Computed values

According to PET-OMat-S (machine-learned potential), Zr3C2N (P6322) has a ΔE_f of -1.1 eV/atom.